crystal  symmetry  functional  result
Sn3PbO8  C2/c  HSE06  theoretical minimum direct band gap 2.22 eV
Ca4Ni4MoO28P7  P1  r2SCAN+U  D_calc 3.67 g/cm^3; energy above the convex hull of competing phases 46 meV atom⁻¹